[r2SCAN+rVV10] single Pb atom adsorbed on Pt(111) (remark: the program warned about an electronic state): nearest Pt neighbor distance in the transition-state geometry of the most favorable hop = 2.67 Å, saddle-point height over the outermost atom of the clean surface, lowest-energy hopping path = 2.25 Å, q_Bader at the saddle point of the easiest hop = 0.78 e, absolute Hirshfeld spin moment of the adatom at the saddle point of the easiest hop = 0.00 μ_B